Calculated properties

Crystal & Symmetry & Method & Result \\
\hline
InSb2O4Br & P4/mmm & MACE-MPA-0 (machine-learned potential) & shear modulus (Hill average) 34.89 GPa; Young's modulus (Hill average) 89.70 GPa; elastic constant C11 173.0 GPa; elastic constant C12 110.9 GPa; elastic constant C13 26.14 GPa; elastic constant C33 68.44 GPa \\
Al₃Ga₂Sc & P-4m2, No. 115 & SevenNet-0 (machine-learned potential) & lowest optical phonon at the zone centre (negative if imaginary) 48.81 cm⁻¹ \\